First-principles data

Al6Ru5 (Immm) / r²SCAN / electronic DOS in a window of about ±0.4 eV centered on the Fermi energy: 0.674 states/eV per atom
AlNi4Ca4 (C2/m), -0.75% biaxial strain in the (010) plane / r²SCAN / electronic DOS in a window of about ±0.2 eV centered on the Fermi energy: 0.487 states/eV per atom / strain energy: 0.744 meV per atom / half-trace of the in-plane stress tensor (compression negative): -0.817 GPa